{"compound": "clean (0001) surface of ruthenium", "system": "reaction Ru(EtCp)2 → C14H17Ru* + H* (by C-H scission; Ru(EtCp)2 = bis(ethylcyclopentadienyl)ruthenium) at a full inhibitor layer of butanal (bound by butanal → C4H7O* + ½ H2; 3.8 per nm²), less one molecule per cell,, 1.57 nm² cell, gas at 10 Pa", "method": "transition-state theory on rev-vdW-DF2//r2SCAN+rVV10", "remark": "not checked against measurements; the inhibitors move aside, over an unknown barrier; with estimated vibrations", "Arrhenius activation energy of the reaction from the adsorbed state (250 °C) [eV]": 0.18, "log10 of the rate constant of the reaction from the adsorbed state in s⁻¹ (250 °C)": 11.1, "log10 of the reverse rate constant in s⁻¹ (250 °C)": 7.0, "log10 of the reaction probability per collision (250 °C)": -0.5}